Simulation summary

transition-state theory on optB88-vdW//r2SCAN+rVV10 (no better than guessing on published processes) run on bare Mo(110) versus dried amorphous SiO2, with strained, exposed Si and 1.4 free OH per nm², initial uptake of MoOCl4 with no inhibitor, p_precursor = 10 Pa (remark: r2SCAN+rVV10 missed its lab check on sticking probabilities; first steps on ideal surfaces, not a film's selectivity; one patch of a glass that a learned potential made; the slab has a lower form; this approach missed its lab check on selectivity; uptake on Mo(110) may be too high; uptake on dried SiO2 may be too high) finished: log10 of the uptake rate on Mo(110) over that on dried SiO2 (250 °C) = 0.0, log10 of the uptake rate on Mo(110) over that on dried SiO2 (400 °C) = 0.0, log10 of the uptake rate on Mo(110) over that on dried SiO2 (550 °C) = 0.3